Calculated properties

Q: What does HSE06@PBE give for Bi₂Sb₂Se₃Te₃ (Cm, monoclinic) ((001) biaxial strain, ε = +3%)?
A: The calculated band gap is 0.21 eV.